r2SCAN run on CsCl-type LaHg [Pm-3m], +3% biaxial strain in the (001) plane finished: theoretical density = 9.400 g/cm^3, nearest-neighbor distance averaged over all atoms = 3.394 Å, minimum first-shell coordination distance d_min of La = 3.394 Å, longest La bond length in the first coordination shell = 3.394 Å, εzz (z normal to the (001) plane) = -4.803 %
r2SCAN run on NbScPb2O6 [P4/mmm, No. 123] finished: cell volume per atom = 13 Å³ per atom
PBEsol run on HfTi2N3 [C2/m], -1.5% biaxial strain in the (001) plane finished: cell volume per atom = 10 Å³ per atom
PBE run on CaSr2O3 [P-3m1, No. 164], biaxially strained by -1.2% in the (0001) plane finished: theoretical bandgap energy = 3.3 eV
SevenNet-l3i5 (machine-learned potential) run on Cu3Co2 [R-3m, No. 166] finished: formation energy from the elements = 0.0 eV atom⁻¹
Tersoff (force field) run on Ge5Si [Imm2, No. 44] (remark: without LO-TO splitting) finished: maximum zone-center phonon frequency (no LO-TO splitting) = 427 cm-1
PET-OMAD-S (machine-learned potential) run on PbSn [R-3m], started as CuPt type finished: formation energy from the elements = 0.0 eV atom⁻¹
r2SCAN run on Al5GaP3As3 [P3m1, No. 156] (remark: without LO-TO splitting) finished: maximum zone-center phonon frequency (no LO-TO splitting) = 465 cm-1
PBE run on V2B3 [Cmcm, No. 63], sheared by +1.5% between the [001] and [010] axes finished: nearest-neighbor distance averaged over all atoms = 1.941 Å, minimum first-shell coordination distance d_min of V = 2.211 Å, longest V bond length in the first coordination shell = 2.361 Å
rigid-ion Morse (force field) run on Ruddlesden-Popper Sr2SnO4 [I4/mmm], +0.75% biaxial strain in the (001) plane finished: cell volume per atom = 15 Å³ per atom
LDA run on Ni3Zr [Pm-3m, No. 221], using the TiNi3 cell parameters finished: theoretical bandgap energy = 0.0 eV
PBE run on Ir2RhNiAl4 [P4mm], +1.5% biaxial strain in the (001) plane finished: εzz (z normal to the (001) plane) = -2.046 %
PET-OMAD-S (machine-learned potential) run on Sn3SeTe2 [P-3m1, No. 164], biaxially strained by -1.2% in the (0001) plane finished: energy relative to the unstrained structure = 1.265 meV per atom, mean biaxial stress (tension positive) = -0.584 GPa
vdW-DF2 run on PtSeTe [P3m1], at 0.5 GPa (remark: doubtful: it relaxed to a cell whose proportions differ from the given one's by over 8%) finished: lowest Γ-point phonon frequency excluding acoustic modes (imaginary reported as negative) = 105.1 cm-1
PET-MAD-S 1.6 (machine-learned potential) run on Al2ScYN4 [R-3m, No. 166] finished: formation energy from the elements = -1.6 eV atom⁻¹
PBEsol run on NiPdCoFe3 [Amm2, No. 38] finished: unit cell dimension a = 3.565 Å, cell length b = 3.639 Å, length of lattice vector c = 10.75 Å, theoretical density = 9.326 g/cm^3, nearest-neighbor distance averaged over all atoms = 2.484 Å, minimum first-shell coordination distance d_min of Pd = 2.547 Å